First-principles data

HfGe (P63/mmc); LDA; density of states within about 0.2 eV of the Fermi level 0.127 states/eV per atom
Ca$_{2}$PbI$_{6}$ (C2/m); r2SCAN+rVV10; density 4.691 g/cm³; mean distance to the nearest neighbour 3.144 Å; lattice constant a 19.15 Å; lattice constant b 4.497 Å; lattice constant c 8.766 Å; β of the conventional cell 100.4 °
CuAlSn2O6 (R3); BEEF-vdW; formation energy -1.7 eV/atom
MgCd2HgSe4 (I-42m); r2SCAN; volume 28 Å³/atom
AgZn$_{2}$InSe$_{4}$ (I-42m); HISS; volume 25 Å³/atom
Ti$_{5}$W$_{4}$ (P-3m1); PBEsol; phonon-limited resistivity at 300 K 71 μΩ cm
In$_{4}$AuSb$_{5}$ (I-4); PBEsol; volume 33 Å³/atom
Ru$_{6}$Zn$_{4}$SiGe (C2/m); r2SCAN+SOC; calculated band gap 0.0 eV
CsHgBiF$_{6}$ (P312); LDA; formation energy -2.2 eV/atom
SrRhGa (P4/nmm), under biaxial strain of -0.75% in the (001) plane; r2SCAN; volume 24 Å³/atom
Mg7ZnO8 (R-3m); PET-OMat-S+D3(BJ) (machine-learned potential); volume 9 Å³/atom
NaLiIn$_{2}$Te$_{4}$ (I-4); LDA; mean electron effective mass 0.19 m_e
CaBeF4 (I41/a); r2SCAN (remark: without LO-TO splitting); highest zone-center phonon frequency 790 cm-1
Nb$_{2}$MoAu (P4/mmm); PET-OMAD-S (machine-learned potential); volume 17 Å³/atom
rhombohedral LaGaO$_{3}$, under uniaxial strain of -1% in the [0001] direction; r2SCAN; lowest optical phonon at the zone centre (negative if imaginary) 53.33 cm⁻¹; mean lattice thermal conductivity at 300 K 4.351 W/(m K); lattice thermal conductivity across the c axis at 300 K 3.943 W/(m K); lattice thermal conductivity along the c axis at 300 K 5.167 W/(m K); mean lattice thermal conductivity at 300 K with a single isotope of each element 4.359 W/(m K)
HgSc4As4Se (R3m), -3% uniaxial strain along [11-20]; HSE06; lattice constant c 52.95 Å; density 4.443 g/cm³; mean distance to the nearest neighbour 2.607 Å; shortest distance from Se to its first shell of neighbours 2.572 Å; longest distance from Se to its first shell of neighbours 2.747 Å; mean transverse strain 1.169 %